β-Si₃N₄(0001) terminated with 6.0 NH₂/nm² and 6.0 NH/nm², etch step (*N)SiF3 + HF(g) + NH3(g) → *NH + NH3(g) + SiF4(g) (HF breaking the last Si-N back bond, with NH3 as the proton's relay; once the site has reacted with 2 HF; the site also has a dative bond), 1.50 nm² cell
functional: r2SCAN+rVV10
remark: the reference surface relaxed to a lower form
product-state length of the new N-H bond: 1.01 Å

loss of one H atom from adsorbed BH₃ to the W(110) surface, leaving BH₂* and H*
functional: r2SCAN+rVV10//rev-vdW-DF2
remark: not checked against measurements
energy change of the surface reaction, each species adsorbed on its own: -0.39 eV

single gas-phase pair of neutral P and Ru atoms, lowest electronic state found, relative to the separate atoms
functional: scalar-relativistic MP2
remark: not checked against measurements
pair potential V(r) at r = 0.2 Å: 11800.7 eV
pair potential V(r) at r = 0.25 Å: 7228.8 eV
pair potential V(r) at r = 0.3 Å: 4755.6 eV
pair potential V(r) at r = 0.35 Å: 3315.3 eV
pair potential V(r) at r = 0.4 Å: 2352.4 eV
pair potential V(r) at r = 0.45 Å: 1676.8 eV

amorphous In-Ga-Zn oxide (In:Ga:Zn = 1:1:4), 48 Zn atoms, defect-free, quenched sample 1
functional: r2SCAN meta-GGA
remark: such values missed their lab check; a learned potential made the glass
average absolute nuclear quadrupole coupling constant C_Q of ⁶⁷Zn across all sites: 18.9 MHz
⁶⁷Zn QCC C_Q (mean magnitude over the 38 atoms with oxygen coordination number 4): 18.8 MHz
⁶⁷Zn QCC C_Q (mean magnitude over the 9 atoms with oxygen coordination number 5): 16.3 MHz

N₂ on Si₀.₅Ge₀.₅(100) with Si–OH and Ge–H on every dimer, arranged on alternate sides of the row, coverage 0.82 per nm², intact
functional: HSE06-D3//r2SCAN+rVV10
remark: not checked against measurements; one random arrangement of the alloy
adsorption energy E_ads (negative = exothermic): -0.17 eV

single gas-phase pair of neutral Xe and Lu atoms, lowest electronic state found, relative to the separate atoms
functional: scalar-relativistic PBE0
remark: not checked against measurements
pair potential V(r) at r = 0.9 Å: 463.4 eV
pair potential V(r) at r = 1 Å: 301.2 eV
pair potential V(r) at r = 1.1 Å: 201.1 eV
pair potential V(r) at r = 1.2 Å: 136.1 eV
pair potential V(r) at r = 1.3 Å: 94.38 eV
pair potential V(r) at r = 1.4 Å: 65.98 eV

the reaction cyclo[C(O)CCCHCHCHCHCH]* → CCCHCHCHCHCHCO* on Cu(111)
functional: harmonic transition-state theory on rev-vdW-DF2
remark: this method missed its lab check on barriers; a lower path, on which other bonds change too, may exist
log10(k_f/s⁻¹) at 200 °C: -3.0
log10(k_f/s⁻¹) at 300 °C: -0.2
log10(k_f/s⁻¹) at 400 °C: 1.8
log10 k_b(300 °C) in s⁻¹, backward reaction: 1.8

reaction Al(hfac)(CH3)* → Al(hfac)* + CH3* on Rh(211), hfac: hexafluoroacetylacetonate
functional: harmonic transition-state theory on optB88-vdW//rev-vdW-DF2
remark: the same calculation in rev-vdW-DF2 missed its lab check on barriers
log10(k_f/s⁻¹) at 200 °C: 12.3
log10(k_f/s⁻¹) at 300 °C: 12.4
log10(k_f/s⁻¹) at 400 °C: 12.4
log10 of the reverse rate coefficient in s⁻¹ per surface site at 300 °C, for unit coverages of the reacting species: 8.1

reaction H2O* + O* → 2 OH* on Si-terminated tetragonal WSi2(112)
functional: RPBE//rev-vdW-DF2
remark: the surface itself rearranges; a lower minimum lies just before the saddle; the top lies below the separated reactants or products
ΔE‡ from the separately adsorbed reactants: -0.21 eV

Rh₅Sc₃B₂ in P4/mbm, r2SCAN structure
functional: HSE06 hybrid DFT
ballistic conductance per unit area across the (001) plane: 0.498 ×10¹⁵ S/m²
ballistic conductance per unit area across the (100) plane: 0.254 ×10¹⁵ S/m²
ballistic conductance per unit area across the (110) plane: 0.225 ×10¹⁵ S/m²
ballistic conductance per unit area across the (101) plane: 0.490 ×10¹⁵ S/m²
ballistic conductance per unit area across the (111) plane: 0.482 ×10¹⁵ S/m²

Ru(0001) (clean surface), (diisopropylamino)silane adsorbed on a full inhibitor layer of aniline (bound by aniline → C6H6N* + ½ H2; 1.9 per nm²), 1.57 nm² cell, gas at 10 Pa
functional: transition-state theory on rev-vdW-DF2//r2SCAN+rVV10
remark: not checked against measurements; with estimated vibrations
log₁₀ of the equilibrium fractional surface coverage of the undissociated molecule at 250 °C, reactions excluded: 0.0

gas-phase reaction W(CF3)Cl5 → WCl5 + CF3
functional: ωB97M-V//PBE0-D3(BJ)
remark: spin-orbit coupling is treated only roughly
bond-breaking enthalpy at 298 K: 75.5 kJ/mol
reaction Gibbs free energy at 298 K and 1 bar: 21 kJ/mol
reaction Gibbs free energy at 500 K and 1 bar: -16 kJ/mol
reaction Gibbs free energy at 700 K and 1 bar: -52 kJ/mol

the gas-phase abstraction Ir(acac)(CO)2 + OH → Ir(CH3C(O)CHC(CH2)O)(CO)2 + H2O, acac: acetylacetonate
functional: ωB97M-V//ωB97X-D3(BJ)
remark: this method missed its lab check on activation energies
activation enthalpy ΔH‡ at 298 K for the doublet pathway from isolated reactants: 0.3 kJ/mol

amorphous HfO₂ with 6.7 OH/nm², reaction [C5H7O2]* + HfCp2Cl2 → Cl* + [C5H7O2]Hf(C5H5)2Cl* (HfCp2Cl2 = dichlorobis(cyclopentadienyl)hafnium) at a full inhibitor layer of acetylacetone (enol) (bound by Hacac + OH* → C5H7O2* + H2O; 3.3 per nm²), less one molecule per cell,, 1.19 nm² cell
functional: r2SCAN+rVV10
remark: one patch of a glass that a learned potential made
TS bond length of the reacting Hf–O pair: 2.75 Å
shorter reacting Cl-Hf distance at the transition state: 2.50 Å
transition-state Cl-Hf distance of the reacting pairs, longer of the two: 4.30 Å

dissociation step *cyclo[CH(SiI₂)CHCHCHCH] → *C5H5 + *SiI₂ on TiSi₂(021) (C49 phase, Si-terminated, axes a < c < b)
functional: harmonic transition-state theory on optB88-vdW//rev-vdW-DF2
remark: the same calculation in rev-vdW-DF2 missed its lab check on barriers; an adsorbate has partly split
log10 of the reverse rate coefficient in s⁻¹ per surface site at 300 °C, for unit coverages of the reacting species: 1.9

rhombohedral yttrium oxide fluoride in R3̄m, fluorine-site hydrogen
functional: r2SCAN with HSE06 band edges
remark: the host's gap may be too narrow
(2+/0) defect level above the top of the valence band: 3.04 eV
(2+/0) defect level below the bottom of the conduction band: 3.60 eV

the gas-phase dissociation IrHCl2 → IrHCl + Cl
functional: CCSD(T)//ωB97X-D3(BJ)
remark: not checked against measurements
dissociation energy at 0 K: 3.78 eV

amorphous Ga-Zn-O with Ga:Zn = 1:1, Ga atom (bonded to 4 O; 3.73 Å from the defect) at an O vacancy holding one H (charge -1; as H on metal; the missing O was bonded to 2 Ga and 1 Zn; nearest metals Ga at 1.9 Å, Zn at 1.9 Å, Ga at 2.4 Å, Zn at 3.2 Å and Ga at 3.3 Å)
functional: r2SCAN meta-GGA
remark: such values missed their lab check; a learned potential made the glass; metals trap two of the electrons, and in HSE06 such forms are almost never as stable as charge +1
gallium-71 quadrupolar coupling C_Q: 15.3 MHz
electric-field-gradient (EFG) asymmetry η: 0.48

the transition state of the gas-phase ligand exchange CuCl + Si2H6 → CuH + SiH3SiH2Cl, singlet path
functional: ωB97X-D3(BJ)
abs(ν_imag): 152 cm-1
Cu–Si distance for the extra bond between the two reactants: 2.29 Å
Cu-Si Mayer bond order (extra bond between the reactants): 0.61
q_Hirshfeld (first reactant fragment): 0.08 e

amorphous In-Ga-Zn oxide (In:Ga:Zn = 1:3:2), Ga atom (bonded to 5 O; to 6 O without the defect; 2.15 Å from the defect) at an O vacancy (charge +2; the missing O was bonded to 2 In, 1 Ga and 1 Zn; nearest metals In at 2.1 Å, Ga at 2.2 Å, Zn at 2.5 Å, Zn at 3.6 Å and In at 3.6 Å)
functional: HSE06 on r2SCAN geometries
remark: such values missed their lab check; a learned potential made the glass
gallium-71 quadrupolar coupling C_Q: 26.8 MHz

one H2 molecule on free-standing monolayer h-BN with a single B vacancy, dissociated and chemisorbed
functional: r2SCAN+rVV10
remark: one such state, which may not be the lowest
total spin magnetic moment: 1 μ_B

H–Si(110) (every top-layer Si singly H-terminated), reaction Si-H* + SiH4 → Si-SiH3* + H2, 1.25 nm² cell, gas at 10 Pa
functional: transition-state theory on HSE06-D3(BJ)//r2SCAN+rVV10
remark: r2SCAN+rVV10 missed its lab check on sticking probabilities; a lower path may exist
log10(r_net / s⁻¹) per site at 150 °C, competing reactions neglected: -25.3
log10(r_net / s⁻¹) per site at 250 °C, competing reactions neglected: -20.0
log10(r_net / s⁻¹) per site at 350 °C, competing reactions neglected: -16.3
log10(r_net / s⁻¹) per site at 450 °C, competing reactions neglected: -13.7

InGaZnO₄ in the amorphous state, In atom (neighbours O at 2.06, 2.13, 2.13, 2.24 and 2.33 Å; nearest metal In at 3.22 Å; 2.09 Å from the defect) at an O vacancy (charge +1; the missing O was bonded to 2 In, 1 Ga and 1 Zn; nearest metals In at 1.8 Å, In at 2.1 Å, Ga at 2.1 Å, Zn at 2.7 Å and In at 3.1 Å)
functional: r2SCAN meta-GGA
remark: not checked against measurements; a learned potential made the glass; this method's Ga and In couplings were 30 to 70% too small in two measured radicals; the isotropic part lacks core polarization
isotropic part of the ¹¹⁵In hyperfine tensor: 1235 MHz
A_min(¹¹⁵In) (hyperfine principal value of smallest magnitude): 1196 MHz
¹¹⁵In A-tensor principal value (middle by absolute value): 1200 MHz
principal hyperfine parameter A_ii of ¹¹⁵In (largest in magnitude): 1309 MHz

reaction Al(EtCp)Cl* → AlCl* + (EtCp)* on Al-terminated RuAl(100)
functional: rev-vdW-DF2
remark: this method puts whole depositions too far uphill
energy change of the surface reaction, each species adsorbed on its own: 0.14 eV

Σ59 (553)[1-10] symmetric tilt grain boundary in fcc Au
functional: r2SCAN + Landauer transport
remark: this method missed its lab check
specific resistance: 0.292 fΩ m²
R̄: 20.2 %
Landauer–Büttiker conductance per unit area: 0.6898 ×10¹⁵ S/m²

α-quartz silicon dioxide, silicon-site chromium, charge 0, spin 1, about C2 symmetry, nucleus: O with 2 Si at 1.61 to 1.62 Å, 3.53 Å from the atom with the most spin, mean of 2 alike
functional: DD-PBE0 on HSE06 geometries
¹⁷O A_iso: -0.42 MHz
oxygen-17 anisotropic hyperfine constant b, defined by A∥ = a + 2b: -0.28 MHz
¹⁷O quadrupole coupling constant: -5.51 MHz
net spin within the atom's Voronoi cell: 0.001 electrons

a-SiC:H (42 at.% H, Si₄₀C₄₄H₆₀), reaction Si-Si + H2O → Si-OH + H-Si of one molecule with one Si-Si bond, at one 2.4 Å bond picked as typical, with the attacked Si bonded to 1 H, 1 C and 2 Si, and the leaving Si to 3 C and 1 Si at angles of 89°, 111° and 119° to the bond
functional: r2SCAN on r2SCAN+rVV10 geometries
remark: the same calculation in r2SCAN+rVV10 missed its lab check on reaction energies; the glass is a bond-switching model
reaction energy relative to the gas-phase molecule and the pristine glass (negative = exothermic): 0.32 eV

gaseous Ru(OH)2, name: dihydroxoruthenium
functional: ωB97X-D3(BJ)
q_Hirshfeld(Ru): 0.56 e
Hirshfeld group charge of each hydroxido ligand: -0.28 e
Hirshfeld N_α − N_β for the Ru atom: 3.48
Hirshfeld spin population on each OH ligand: 0.26

gas-phase dissociation FeCp(SiH3)(CO)2 → Fe(SiH3)(CO)2 + Cp
functional: r2SCAN-D4//ωB97X-D3(BJ)
remark: not checked against measurements; the double hybrid and the other functionals disagree; a ground state's spin is unsure
dissociation energy at 0 K: 4.33 eV

electron-impact production of Br⁺ from gaseous NBr with neutral N and 2 free electrons in the final state
functional: r2SCAN-D4//ωB97X-D3(BJ)
remark: not checked against measurements
thermochemical threshold at 0 K: 14.23 eV

vanadium trialuminide (VAl₃) in I4/mmm, (103) facet, outer planes as cut: Al/V/Al/Al at depths of 0.0/0.6/1.1/1.7 Å, axes: 3.8 × 3.8 × 8.3 Å
functional: rev-vdW-DF2
remark: not checked against measurements
surface energy γ (at mid-range chemical potentials): 2.47 J m⁻²
surface energy γ (Al-poor limit): 2.41 J m⁻²
surface energy γ (Al-rich limit): 2.52 J m⁻²

homogeneous gas reaction AlH(CH₃)₂ + OH → Al(CH₃)₂ + H₂O (abstraction route)
functional: transition-state theory with Eckart tunneling on ωB97M-V//ωB97X-D3(BJ)
remark: in ωB97M-V at 300 °C it's limited by collisions, so only an upper bound; overstated, as the saddle lies below the reactants
log10 per-collision reaction probability (HPL, 100 °C): 0.0
log10 per-collision reaction probability (HPL, 200 °C): 0.0
log10 per-collision reaction probability (HPL, 300 °C): 0.0
log10 per-collision reaction probability (HPL, 400 °C): 0.0